{"formula": "amorphous In-Zn-O with In:Zn = 1:5", "case": "Zn atom (neighbours O at 1.84, 1.86 and 1.93 Å; nearest metal Zn at 2.73 Å; 2.46 Å from the defect) at an O vacancy (charge +2; the missing O was bonded to 1 In and 3 Zn; nearest metals Zn at 2.0 Å, Zn at 2.2 Å, Zn at 2.5 Å, In at 2.6 Å and In at 3.3 Å)", "xc": "r²SCAN", "remark": "such values missed their lab check; a learned potential made the glass", "⁶⁷Zn quadrupole coupling constant (C_Q) [MHz]": 55.2, "quadrupole asymmetry parameter η": 0.47}
{"formula": "association complex formed by WH₃Cl₃ and BH₃ in the gas phase before they exchange ligands to yield WH₄Cl₂ and BH₂Cl", "case": "singlet", "xc": "PBE0-D3(BJ)//ωB97X-D3(BJ)", "remark": "not checked against measurements", "enthalpy change from the free reactants at 298 K [kJ/mol]": -90.2}
{"formula": "aqueous oxidation of the Si-Si bond of Si(OH)3-SiH2BH3⁻ (a cluster model of boron-doped silicon) by peracetic acid", "case": "3 further explicit waters, etchant at 1 mol/L, multistep oxidation", "xc": "ωB97M-V/SMD//B3LYP-D4", "remark": "this method missed its lab check", "ΔEel(separated reactants → product complex) [kJ/mol]": -612.2}
{"formula": "bare Ge(100) p(2×2) surface with tilted dimers", "case": "C atom (bonded to H and 2 C) of intact adsorbed hexafluoroacetylacetone (enol), coverage 0.78 per nm²", "xc": "PBEsol ΔSCF on r2SCAN+rVV10 geometries", "remark": "not checked against measurements", "C 1s core-electron binding energy shift (ΔCEBE) relative to C bonded to H and 2 C in the free Hhfac molecule [eV]": -2.50}
{"formula": "pristine (0001) facet of Ru", "case": "ordered monolayer of the phosphonic acid C18H39O3P (R-PO(OH)2 → RPO3H* + ½ H2, R = octadecyl), 3.97 molecules per nm², 1 per cell", "xc": "BEEF-vdW on rev-vdW-DF2 geometries", "remark": "this kind of calculation missed its lab check; such changes were mostly too negative", "work function difference (coated minus uncoated) [eV]": -2.35}
{"formula": "amorphous HfSiO4", "case": "reaction Hf-O + CH3OH → Hf-OCH3 + H-O of one molecule with one Hf-O bond, at one 2.19 Å bond picked as typical, with the attacked Hf bonded to 7 O, and the leaving O to 1 Si and 2 Hf at angles of 87° and 136° to the bond, in the product", "xc": "r2SCAN+rVV10", "remark": "a learned potential made the glass; other bonds change too; the attacked bond doesn't fully break", "partial charge of the attacked hafnium from Bader analysis [e]": 2.60, "QTAIM charge of the leaving O atom [e]": -1.49, "net atomic charge of the molecule's O from Bader analysis [e]": -1.22, "QTAIM charge of the transferred H atom [e]": 0.64}
{"formula": "RhSi", "sg": "Pnma", "case": "Mn diffusion by exchange with a vacancy, on Rh's site, paired with a vacancy of Rh, axes b < a < c", "xc": "optB86b-vdW on r2SCAN geometries", "remark": "not checked against measurements; an upper bound; activation energies built on it missed their lab check", "migration energy along [010] [eV]": 2.68, "upper bound on the migration barrier within the (001) plane [eV]": 2.87, "upper limit on the migration energy for diffusion in all three dimensions [eV]": 3.37, "highest saddle-point energy for solute jumps, relative to the most stable solute–vacancy pair [eV]": 2.20}
{"formula": "the reaction Al(CH3CH(CH2)CH3)(EtCp)* → Al(EtCp)* + CH3CH(CH2)CH3* on Al-terminated Ni2Al3(10-11)", "xc": "rev-vdW-DF2", "breaking Al-C bond distance at the TS [Å]": 3.68, "abs(ν_imag) at the TS, rigid slab [cm-1]": 138, "zero-point vibrational energy correction to the forward reaction barrier [eV]": -0.02}
{"formula": "rupture of the Si–N linkage of the Si(OH)₂-NH moiety in a ring-shaped silicon nitride model cluster, Si(OH)₂NH(SiH₂NH), by HF in water", "case": "3 further explicit waters, etchant at 1 mol/L, direct path with no adduct", "xc": "B3LYP-D4/C-PCM", "remark": "this method missed its lab check; ωB97M-V's Si-N barriers are far below those from measured etch rates", "Gibbs free energy at 25 °C of the upper point relative to the lower point (points taken from the ωB97M-V barrier) [kJ/mol]": 26.1}
{"formula": "diffusion of the pair of substitutional Cl and a vacancy on Ni sites along the Σ9 (221)[1-10] symmetric tilt grain boundary in CsCl-type NiAl", "xc": "RPBE", "remark": "not checked against measurements; the defect's lowest form includes an antisite, and might come apart; a path might leave an antisite behind; a lower path may exist", "migration barrier along [1-10] [eV]": 2.20, "migration barrier along [11-4] [eV]": 2.51, "minimum migration barrier over directions, relative to the bulk value [eV]": -0.39, "migration barrier in the easiest direction minus the bulk's, plus the segregation energy [eV]": -1.74}
{"formula": "a-InGaZnO₄ obtained at a quenching rate of 3 K ps⁻¹", "case": "O vacancy (charge 0)", "xc": "r²SCAN", "remark": "not checked against measurements; a learned potential made the glass; with the core hole its sign may differ; some sites may ionize in a larger cell; some sites include a lasting rearrangement of the glass", "initial-state O 1s core-level shift (CLS) in binding energy versus the same atoms in the pristine host, averaged first over O within a 4 Å radius of the defect and then over 31 defect sites [eV]": 0.00, "initial-state chemical shift of the O 1s binding energy (average for neighbouring O atoms up to 4 Å from the defect, relative to their own defect-free values, lower end of the range over 31 sites) [eV]": -0.14, "initial-state O 1s binding energy shift (averaged over O atoms within 4 Å of the defect, relative to the same atoms in the defect-free structure, maximum of 31 sites) [eV]": 0.12, "scatter (1σ) of the initial-state O 1s binding-energy shift among 31 sites, each averaged over the O within 4 Å of the defect, relative to the same atoms without it [eV]": 0.08}
{"formula": "the reaction Ti(CH3)Cl3* → Ti(CH3)Cl2* + Cl* on Si-terminated C49-TiSi2(021) (axes a < c < b)", "xc": "r2SCAN+rVV10//rev-vdW-DF2", "remark": "the same calculation in rev-vdW-DF2 missed its lab check; an adsorbed state has a lower form, perhaps behind a barrier; DFT didn't follow the whole path", "activation energy from the adsorbed reactant [eV]": 0.14}